Calculated properties

crystal	space group	system	functional	remark	result
Hf2GaAl3	R-3m	neutral Al-on-Ga antisite, 24-atom cell	rev-vdW-DF2	-	density of states N(E) averaged over approximately EF ± 0.4 eV 0.366 states/eV per atom
C1 N1 Ti2	P3m1, no. 156	hafnium substituting for titanium (Hf_Ti) (site 6 of 6), 1 of 24 replaced	vdW-DF3-opt2	-	density of states N(E) averaged over approximately EF ± 0.4 eV 0.317 states/eV per atom
In3 Rh1 Sn2 Sr3	P31m, no. 157	-	rev-vdW-DF2	doubtful: the average over energy may be far from the value at the Fermi level itself, and can even change the other way	density of states N(E) averaged over approximately EF ± 0.4 eV 0.539 states/eV per atom
Ca8 Pd6 Sr1	R-3, no. 148	-	SCAN	-	density of states N(E) averaged over approximately EF ± 0.4 eV 0.427 states/eV per atom
Mg1 O8 Rh3 Zn2	R-3m, no. 166	-	r2SCAN meta-GGA	-	density of states N(E) averaged over approximately EF ± 0.4 eV 0.439 states/eV per atom
D88 Ti5Si3	-	-	r2SCAN meta-GGA	-	density of states N(E) averaged over approximately EF ± 0.4 eV 0.636 states/eV per atom
C1 N4 V2 W3	P3m1, no. 156	-	BEEF-vdW	-	density of states N(E) averaged over approximately EF ± 0.4 eV 0.398 states/eV per atom
Au3 Ge4 La2 Pd1	P4mm, no. 99	platinum substituting for gold (Pt_Au) (5-fold site), 1 of 12 replaced	DFT (PBEsol)	-	density of states N(E) averaged over approximately EF ± 0.4 eV 0.386 states/eV per atom
Al1 Cr2 Mn3	P4/mmm, no. 123	copper substituting for chromium (Cu_Cr), 1 of 8 replaced	r2SCAN meta-GGA	doubtful	density of states N(E) averaged over approximately EF ± 0.4 eV 0.612 states/eV per atom; spin polarisation of the electronic states near the Fermi level -23.05 %; net magnetic moment of the simulation cell (spin only) 22.41 μB; max. atomic spin moment ms 3.799 μB
In3 Pd2	P-3m1, no. 164	-	OFR2	-	density of states N(E) averaged over approximately EF ± 0.4 eV 0.287 states/eV per atom
Cr2 O8 Sr3	R-3m, no. 166	neutral missing oxygen atom (V_O) (2-fold site), simulation box of 26 atoms	r²SCAN+rVV10	-	density of states N(E) averaged over approximately EF ± 0.4 eV 0.381 states/eV per atom; spin polarisation of the electronic states near the Fermi level 99.91 %; net magnetic moment of the simulation cell (spin only) 6 μB
Cl2 Co1 O2 Sr2	I4/mmm, no. 139	-	r2SCAN meta-GGA	-	density of states N(E) averaged over approximately EF ± 0.4 eV 0.098 states/eV per atom; spin polarisation of the electronic states near the Fermi level -41.71 %; max. atomic spin moment ms 2.420 μB
Ta4CN	C2/m	neutral C vacancy, 36-atom cell	HSE06 hybrid DFT	-	density of states N(E) averaged over approximately EF ± 0.4 eV 0.358 states/eV per atom
NbMoSn4	I4/mcm	Sb substituting for Sn, 1 in 16	SG4	-	density of states N(E) averaged over approximately EF ± 0.4 eV 0.588 states/eV per atom
B11 TiAu	P4/nmm, no. 129	-	DFT (PBEsol)	-	density of states N(E) averaged over approximately EF ± 0.4 eV 0.584 states/eV per atom
NbMo5PtAg	Pmm2	-	r²SCAN+rVV10+SOC	-	density of states N(E) averaged over approximately EF ± 0.4 eV 0.952 states/eV per atom
Ag1 Pt2 Se4	I41/amd, no. 141	phosphorus substituting for selenium (P_Se), 1 of 16 replaced	DFT-LDA	-	density of states N(E) averaged over approximately EF ± 0.4 eV 0.392 states/eV per atom
Mo1 Nb4 S10	R3m, no. 160	-	r²SCAN-L	-	density of states N(E) averaged over approximately EF ± 0.4 eV 0.585 states/eV per atom
Rh3PtTe8	C2/m	neutral Rh-on-Te antisite (site 1 of 3), 36-atom cell	r2SCAN meta-GGA	-	density of states N(E) averaged over approximately EF ± 0.4 eV 0.537 states/eV per atom
YSn	P21/m	-	DFT (PBEsol)	-	density of states N(E) averaged over approximately EF ± 0.4 eV 0.561 states/eV per atom; Voigt–Reuss–Hill shear modulus 37.17 GPa; VRH Young's modulus 95.11 GPa; isotropic Poisson ratio (VRH) 0.279; speed of sound (longitudinal, polycrystalline) 4.327 km s⁻¹; polycrystalline transverse sound velocity 2.394 km s⁻¹
Au1 Ge1 P2	I-42d, no. 122	-	r²SCAN+D3(BJ)	-	density of states N(E) averaged over approximately EF ± 0.4 eV 0.418 states/eV per atom
SnGe3Si	Imm2	neutral Si-on-Ge antisite (site 3 of 6), 30-atom cell	r2SCAN meta-GGA	-	density of states N(E) averaged over approximately EF ± 0.4 eV 0.033 states/eV per atom
Ca1 Sb1 Sn2	P4/mmm, no. 123	neutral interstitial oxygen (O_i), simulation box of 32 atoms	DFT (PBEsol)	-	density of states N(E) averaged over approximately EF ± 0.4 eV 0.470 states/eV per atom
Ti2GaN	P63/mmc	-	optB88-vdW	-	density of states N(E) averaged over approximately EF ± 0.4 eV 0.444 states/eV per atom
Pb3 Sc5	P63/mcm, no. 193	bismuth substituting for lead (Bi_Pb), 1 of 12 replaced	DFT (PBEsol)	-	density of states N(E) averaged over approximately EF ± 0.4 eV 0.793 states/eV per atom
In3 Ni1	P42/mnm, no. 136	-	HSEsol	-	density of states N(E) averaged over approximately EF ± 0.4 eV 0.368 states/eV per atom
Mg3Y3Au2Cu	P31m	neutral Au vacancy, 27-atom cell	r²SCAN+D3(BJ)+SOC	-	density of states N(E) averaged over approximately EF ± 0.4 eV 0.704 states/eV per atom
Ag1 Au3 Cu2 Sn2	Pm, no. 6	neutral missing tin atom (V_Sn) (8-fold site), simulation box of 32 atoms	optB88-vdW	-	density of states N(E) averaged over approximately EF ± 0.4 eV 0.338 states/eV per atom
xifengite (Fe5Si3)	-	nickel substituting for iron (Ni_Fe) (8-fold site), 1 of 20 replaced	DFT (PBEsol)	-	density of states N(E) averaged over approximately EF ± 0.4 eV 0.893 states/eV per atom; spin polarisation of the electronic states near the Fermi level -33.64 %; net magnetic moment of the simulation cell (spin only) 27.09 μB; max. atomic spin moment ms 1.690 μB
Au1 Be12	I4/mmm, no. 139	indium substituting for gold (In_Au), 1 of 4 replaced	DFT (PBEsol)	-	density of states N(E) averaged over approximately EF ± 0.4 eV 0.252 states/eV per atom
La2 Se12 Ti13	P1, no. 1	near configuration	optPBE-vdW	doubtful: the cells may differ in a second way, such as a distortion that only some of them made, so their differences needn't come from the stated change	density of states N(E) averaged over approximately EF ± 0.4 eV 0.842 states/eV per atom
Cr4Ru	I4/m	-	r2SCAN meta-GGA	-	density of states N(E) averaged over approximately EF ± 0.4 eV 1.030 states/eV per atom